Calculated properties

Within PBEsol, SrTiO3 (P4mm) ((001) biaxial strain, ε_∥ = -0.8%) is found to have a lattice constant a of 3.858 Å and a lattice constant c of 3.935 Å. Within PBEsol, the ScInF6(10-10) surface (R-3) (d_slab = 4.9 Å) (remark: doubtful: the cells may differ in a second way, such as a distortion that only some of them made, so their differences needn't come from the stated change) is found to have an electron affinity of 5.08 eV. the BaTiNi2Sb2(11-20) surface (R3m) (d_slab = 4.3 Å) was studied in PBE, where its electron affinity equals 3.06 eV. ZrSeTe (P3m1) was studied in PBE+D3(BJ), where its density of states within about 0.2 eV of the Fermi level equals 0.259 states/eV per atom and its mean Fermi velocity equals 4.218 10⁵ m/s. ordered Sc0.75Al0.25N (C2/m) was studied in PET-OMAD-S (machine-learned potential), where its volume equals 10.5 Å³/atom. Within PBE, a sheet of GaS is found to have an ionization energy of 6.22 eV. The point defect Ge(In) (site 2 of 2) in In2GaP3 (P3m1) (1 out of 8) was studied in PBE+D3, where its substitution energy equals 0.88 eV. Within PBEsol, Hf3Ti3N4O6 (Cm) is found to have a lattice constant a of 10.05 Å, a lattice constant b of 3.909 Å and a lattice constant c of 10.19 Å. rock-salt TiN (Fm-3m) was studied in PBE, where its density of states within about 0.4 eV of the Fermi level equals 0.423 states/eV per atom. Within LDA, the point defect Ir(P)⁰ in BaIr2P2 (I4/mmm) (25-atom supercell, elemental reference states) (remark: doubtful: it includes the strain energy of another functional's geometry) is found to have a formation energy of 1.80 eV. Within PET-OMAD-S (machine-learned potential), the WPb2(0001) surface (P6222) (d_slab = 12.7 Å) is found to have a surface energy of 0.50 J/m2. K2ZnCdO3 (P21) was studied in PBEsol, where its hole mass (harmonic mean over directions) equals 0.711 m_e and its energy of mixing from K2Cd2O3 and K2Zn2O3 in the P21/c structure equals -2.814 meV/atom. Within PBEsol, the (110) surface of chalcopyrite MgSiP2 (I-42d) (16.2 Å film) is found to have a surface energy of 0.88 J/m2. Within r2SCAN, the point defect O(N) (next to 6 Zr) in Zr4NbN5 (C2/m) (x_O = 20%) is found to have a density of states within about 0.4 eV of the Fermi level of 0.319 states/eV per atom. Within HSE06@PBE, the Li2NbBiO6(11-20) surface (R-3) (d_slab = 10.4 Å) is found to have an ionization energy of 8.40 eV. Within rev-vdW-DF2, the AgCu(110) surface (P4/nmm) (d_slab = 7.9 Å) (remark: doubtful: it includes the strain energy of another functional's geometry) is found to have a surface energy of 1.30 J/m2. The (100) surface of LaNi2SnSi (I4mm) (4.3 Å film) was studied in PBEsol (remark: doubtful: it includes the strain energy of another functional's geometry), where its surface energy equals 1.44 J/m2. rutile VO2 was studied in LDA (remark: doubtful: it includes the strain energy of another functional's geometry), where its formation energy equals -2.67 eV/atom. When VO2 (P42/mnm) is measured, the formation enthalpy is -713 kJ/mol, or -2.46 eV/atom (tetragonal). Within r2SCAN, the (010) surface of MnCoP (Pnma) (6.8 Å film) (remark: doubtful) is found to have a work function of 4.48 eV. A two-dimensional (2D) nanosheet of Hf2N2IBr was studied in PBE (remark: doubtful), where its ionization energy equals 5.38 eV. Within rev-vdW-DF2, wurtzite ZnSe (P63mc) (remark: doubtful: it includes the strain energy of another functional's geometry) is found to have a formation energy of -0.65 eV/atom. Experiment gives ZnSe (F-43m) a formation enthalpy of -163 kJ/mol (298 K). BaSrHfZrO6 (Pmmm) was studied in PBE+D3(BJ), where its volume equals 14.5 Å³/atom. Within rev-vdW-DF2, the point defect Sb(Mo) (site 1 of 2) in NbWMo2S8 (Pmm2) (1 out of 4) is found to have a density of states within about 0.4 eV of the Fermi level of 0.209 states/eV per atom. Within r2SCAN, the point defect Cd(Mg) in MgRuSn4 (I4/mcm) (1 out of 4) (remark: doubtful) is found to have a density of states within about 0.4 eV of the Fermi level of 0.205 states/eV per atom.